gaseous Zn(OH)(hfac), name: (hexafluoroacetylacetonato)(hydroxo)zinc by PBE0-D3(BJ)//ωB97X-D3(BJ) (remark: not checked against measurements) → vertical IE 10.00 eV, adiabatic ionization energy 9.80 eV, vertical EA 1.58 eV, EA (adiabatic) 2.08 eV, vertical detachment energy (VDE) of the anion 2.53 eV
elementary step cyclo[CH(SiH3)CHCHCHCH]_ads → Cp_ads + SiH3_ads at the silicon-terminated NiSi2(111) surface by RPBE//rev-vdW-DF2 → barrier height from the adsorbed reactant to the transition state 1.31 eV, E_TS − E(gas-phase reactant) 1.10 eV
Pca2₁ HfO2 with 6.25% Si on the cation sites, +2% biaxially strained (111) film, disorder represented by a single Hf30Si2O64 SQS, concerted polarization flip, polar and spacer layers exchanging roles by HSE06 on r2SCAN+rVV10 geometries (remark: the polar phase is strongly distorted; another path to the same state is lower) → computed band gap (at the transition state) 6.44 eV
non-polar orthorhombic (Pbcn) HfO2 with Ce on 9.38% of the cation sites, stress-free, one quasi-random Hf29Ce3O64 cell by r2SCAN+rVV10 → crystal volume per cation-sublattice site 36.85 Å^3
the reaction Al(CH2CHCH2)(CH3)* → Al(CH2CHCH2)* + CH3* on Al/Ni-terminated NiAl(110) by r2SCAN+rVV10//rev-vdW-DF2 (remark: the same calculation in rev-vdW-DF2 missed its lab check) → barrier height from the adsorbed reactant to the transition state 0.65 eV
pseudomorphic zinc on iridium (111) by DFT (PBEsol) (remark: the same calculation in r2SCAN+rVV10 missed its lab check on wetting) → ΔE_f (ML 1) per atom vs. unstrained bulk metal, negative for wetting -0.82 eV, layer 2 addition energy per atom, relative to the equilibrium bulk metal -0.09 eV, layer 3 addition energy per atom, relative to the equilibrium bulk metal -0.02 eV, γ(1 ML/substrate) − γ(bare substrate), with μ_metal = E_bulk -2.08 J m⁻², average energy per atom to desorb the whole first monolayer as free atoms 2.41 eV, energy of the substrate-capped first monolayer relative to the uncapped overlayer, per film atom 0.42 eV
aqueous conversion of [Zn(CH5N)(H2O)5]²⁺ (octahedral, singlet, ligand bound by 1 amine N) to [Zn(CH5N)(H2O)4]²⁺ (trigonal bipyramidal, singlet, ligand bound by 1 amine N), balanced by liquid water; ligand, in any protonation state: methylamine by ωB97M-V/SMD//B3LYP-D4 with no outer waters (remark: not checked against measurements) → ΔG°(25 °C) 3.9 kJ mol⁻¹
the gas-phase dissociative electron attachment e⁻ + PtMe3 → PtMe2 + CH3⁻ by r2SCAN-D4//ωB97X-D3(BJ) (remark: not checked against measurements) → thermochemical threshold at 0 K 1.42 eV
Cu2O(100) with 5.6 bridging OH per 100 Å² (model for the native oxide on copper), reaction [C2H3O2]* + Ru(tmm)(CO)3 → [C2H3O2]Ru(tmm)(CO)2* + CO (Ru(tmm)(CO)3 = tricarbonyl(trimethylenemethane)ruthenium) at a full inhibitor layer of acetic acid (bound by AcOH + OH* → C2H3O2* + H2O; 5.6 per nm²), 1.43 nm² supercell, gas pressure 10 Pa by transition-state theory on HSE06-D3(BJ)//r2SCAN+rVV10 (remark: not checked against measurements; an unconfirmed saddle; with estimated vibrations) → E_a(from adsorbed state, 250 °C) in the Arrhenius rate law 1.70 eV, log k (base 10, k in s⁻¹) for the surface reaction from the adsorbed state at 250 °C -4.0, log10(k_rev/s⁻¹) at 250 °C 7.8, log10 of the reaction probability at 250 °C -18.4
gas-phase reaction WF6 + Si(CH3)(OSiH3)3 → W(CH3)F5 + SiF(OSiH3)3, second reactant: a molecular model of a methyl; surface modeled: a low-k organosilicate by r2SCAN-D4//ωB97X-D3(BJ) (remark: not checked against measurements) → enthalpy change from reactants to products at 298 K 33.6 kJ mol⁻¹
amorphous mixed oxide of indium, gallium and zinc in the atomic proportions 3:1:2, O atom (bonded to 2 In and 2 Zn; 3.01 Å from the defect) at interstitial H (charge -1; as H on metal; nearest metals Zn at 1.7 Å, In at 1.9 Å, Ga at 2.4 Å, Zn at 3.2 Å and In at 3.3 Å) by HSE06 on r2SCAN geometries (remark: such values missed their lab check; a learned potential made the glass; usually not the lowest form at this charge) → nuclear quadrupole coupling constant C_Q of ¹⁷O -2.66 MHz
gas-phase reaction [ZnHF]2 → 2 ZnHF by a collision-limit estimate on ωB97M(2)//PBE0-D3(BJ) (remark: not checked against measurements) → upper limit of log10 k∞ (k∞ in s⁻¹) at 200 °C 3.0, upper limit of log10 k∞ (k∞ in s⁻¹) at 300 °C 5.3, upper limit of log10 k∞ (k∞ in s⁻¹) at 400 °C 6.9
an adlayer of atomic Rh on Rh(111), 1.01 nm² cell by optB88-vdW//rev-vdW-DF2 (remark: not checked against measurements) → adlayer formation energy per adsorbate at 1.0/nm², with bulk Rh as the reference state 1.47 eV, adlayer formation energy per adsorbate at 15.9/nm², with bulk Rh as the reference state -0.01 eV
amorphous In-Ga-Zn oxide (In:Ga:Zn = 4:2:3), In atom (neighbours O at 2.10, 2.27, 2.35 and 2.48 Å; nearest metal Zn at 3.13 Å; 1.5 Å from the defect) with the most spin in its sphere at an O vacancy (charge +1; the missing O was bonded to 1 In, 1 Ga and 1 Zn; nearest metals In at 1.5 Å, Zn at 2.1 Å, Zn at 2.8 Å, Ga at 3.2 Å and Ga at 3.4 Å) by DFT (r2SCAN) (remark: a learned potential made the glass; this form is never the stable one in HSE06) → local s spin magnetization inside the PAW sphere 0.177 electrons, atomic p spin population (PAW sphere) 0.068 electrons, net spin of d character in the atom's projector augmented-wave sphere -0.002 electrons
clean TiN(100) vs. amorphous Si3N4 (4.3 NH2/nm², 4.3 NH/nm²), initial uptake of (benzene)(1,3-cyclohexadiene)ruthenium after the inhibitor acetylacetone (enol) (100 Pa; a full layer wherever it stays), at 10 Pa precursor by transition-state theory on r2SCAN+rVV10 (no better than guessing on published processes) (remark: this method missed its lab check on sticking probabilities; first steps on ideal surfaces, not a film's selectivity; one patch of a glass that a learned potential made; the limits are for a further step that takes 1 s or no time; the slab has a lower form; this approach missed its lab check on selectivity; uptake on Si3N4 may be too low; uptake on TiN(100) may be too low) → lower-bound log₁₀ uptake-rate ratio, TiN(100)/Si3N4, at 150 °C -46.8, lower-bound log₁₀ uptake-rate ratio, TiN(100)/Si3N4, at 250 °C -37.9, lower-bound log₁₀ uptake-rate ratio, TiN(100)/Si3N4, at 350 °C -31.8, upper-bound log10 uptake-rate ratio TiN(100)/Si3N4 at 150 °C -42.1, upper-bound log10 uptake-rate ratio TiN(100)/Si3N4 at 250 °C -31.4, upper-bound log10 uptake-rate ratio TiN(100)/Si3N4 at 350 °C -24.2
the gas-phase dissociation HNO → NO + H by r2SCAN-D4//ωB97X-D3(BJ) (remark: not checked against measurements) → dissociation energy at 0 K 1.88 eV
tetragonal (P42/nmc) Hf0.5Zr0.5O2:In with In at a cation-site fraction of 18.8% and compensating V_O at an O-site fraction of 4.69%, unstressed, disorder represented by a single Hf13Zr13In6O61 quasirandom cell by DFT (r2SCAN) (remark: not checked against measurements; the tetragonal cell is distorted, and is tetragonal only on average; nearer to cubic than to tetragonal) → computed band gap (counting any defect levels) 3.68 eV
reaction CoO(tmeda)* → Co(tmeda)* + O* on Co(0001), tmeda: tetramethylethylenediamine by harmonic transition-state theory on r2SCAN+rVV10//rev-vdW-DF2 (remark: the same calculation in rev-vdW-DF2 missed its lab check on barriers) → log10 k_f(200 °C) in s⁻¹ 10.8, log10 k_f(300 °C) in s⁻¹ 11.1, log10 k_f(400 °C) in s⁻¹ 11.3, common logarithm of the rate constant of the back reaction in s⁻¹ per site, at 300 °C and unit coverages 12.8
amorphous SiO2 with 4.1 OH per 100 Å² of surface, reaction [C2H3O2]* + MoO2Br2 → Br* + [C2H3O2]MoO2Br at a full inhibitor layer of acetic acid (bound by AcOH + OH* → C2H3O2* + H2O; 3.4 per nm²), less one molecule per cell,, 1.45 nm² supercell, gas pressure 10 Pa by transition-state theory on optB88-vdW//r2SCAN+rVV10 (remark: not checked against measurements; one patch of a glass that a learned potential made; the slab has a lower form; with estimated vibrations) → lg(r_net / s⁻¹) per site, competing pathways excluded, T = 250 °C -9.7, lg(r_net / s⁻¹) per site, competing pathways excluded, T = 400 °C -7.7, lg(r_net / s⁻¹) per site, competing pathways excluded, T = 550 °C -6.4
reaction Ru(CH2CHCHCH2)(PhEt)(g) + 13/2 HCHO(g) → Ru(s) + 6 C2H2(g) + 13/2 CO(g) + 17/2 H2(g), PhEt: ethylbenzene by optB88-vdW//rev-vdW-DF2 (remark: this method missed its lab check, putting depositions too far uphill) → ΔE_elec of reaction 15.95 eV, reaction free energy ΔG(T = 200 °C, p_i = 1 bar for each gas) 4.71 eV, reaction free energy ΔG(T = 300 °C, p_i = 1 bar for each gas) 2.79 eV, reaction free energy ΔG(T = 400 °C, p_i = 1 bar for each gas) 0.86 eV
oxygen interstitial at the asymmetric Σ33 grain boundary (-2 -13 5)/(-3 -3 2) in body-centered cubic molybdenum, 33.6° misorientation, site 37 of 90, sorted from most to least stable with an ML potential, 0.72 solute atoms nm⁻² by DFT (PBEsol) (remark: not checked against measurements) → E_seg relative to the most stable site in bulk Mo (negative if bound) -1.85 eV
clean TiN(100), reaction MoO2Cl2 → MoO2Cl2* (between the inhibitors) at a full inhibitor layer of pivalic acid (bound by tBuCOOH → C5H9O2* + ½ H2; 3.9 per nm²), less one molecule per cell,, slab cell with a surface area of 1.78 nm² by r2SCAN+rVV10 (remark: not checked against measurements) → E(adsorbed products) − E(separated reactants) -3.08 eV
MoSi2 (I4/mmm, No. 139), freestanding [110]-oriented nanowire, 0.47 nm in diameter,, 6 atoms per unit cell, composition Mo2Si4 by PBEsol on rescaled r2SCAN geometries (remark: this method missed its lab check on elements' work functions; partly reconstructed from the ideal cut) → Φ 4.49 eV
bond-breaking step that turns adsorbed Al(C2H5)3I into adsorbed Al(C2H5)3 plus iodine adatom on Al/Sc-terminated Al3Sc(111) by RPBE//rev-vdW-DF2 (remark: this method puts whole depositions too far uphill) → reaction energy at infinite separation of the adsorbed species -0.19 eV